Simulation summary

Ta(NMe2)5 adsorbed on bare Ir(111), coverage 0.98 per nm², intact by rev-vdW-DF2 (remark: partly dissociated, with a bond stretched by over 18%) => shortest bond from adsorbate Ta to surface Ir 2.74 Å